Calculated properties

GGA-PBE gives FePt2Ni in P4/mmm (-1.2% [001] uniaxial strain) a D(E) averaged from about 0.2 eV below to about 0.2 eV above EF of 1.132 states/eV per atom, a mean Fermi speed of 3.413 10⁵ m/s, a spin polarization near the Fermi level of -44.55 %, a largest local spin magnetic moment μ_spin of 2.957 Bohr magnetons, an E_strain of 1.236 meV/atom and a uniaxial stress σ (positive in tension) of -2.215 GPa.

GGA-PBEsol predicts that Ba2SnPbO6 in Fm-3m (under biaxial strain of -1.6% in the (110) plane) has a density of 7.973 g cm⁻³, a mean nearest-neighbour (NN) spacing of 2.222 Å, a d_min(O–first shell) of 2.025 Å, a d_max from O to its first coordination shell of 2.142 Å and an out-of-plane strain ε⊥ for the (110) orientation of 1.106 %.

GGA-PBEsol gives Hf4AgCu in C2/m (-2% [001] uniaxial strain) a volume per atom of 18.8 Å³/atom.

r2SCAN+D3(BJ) gives CuF (copper monofluoride) in I4/mmm a D(E) averaged from about 0.2 eV below to about 0.2 eV above EF of 0.451 states/eV per atom, a mean Fermi speed of 1.984 10⁵ m/s, a spin polarization near the Fermi level of -62.02 % and a largest local spin magnetic moment μ_spin of 0.074 Bohr magnetons.

GGA-PBEsol predicts that tetragonal silver monoxide (remark: doubtful: the gap is so narrow that the bands may be crossed or inverted) has a computed energy band gap of 0.10 eV. In experiments on AgO (monoclinic, P21/c), the band gap is 0.7 eV.

PBE+D3(BJ) gives AlP (aluminum monophosphide) in F-43m (with the lattice vectors of AlAs) a VRH Poisson's ratio of 0.157, an isotropic aggregate VP of 7.251 km/s, a vt (polycrystal) of 4.626 km/s and a Debye temperature (elastic) of 530.9 K. In the lab, unstrained AlP (F-43m) shows a Debye temperature of 687 K (300 K).

LAK gives TiMo in C2/m (remark: doubtful: it includes the strain energy of another functional's geometry) a formation energy per atom of 0.12 eV/atom.

HSE predicts that YIr in Pm-3m (on the lattice of LuIr) has a computed energy band gap of 0.00 eV.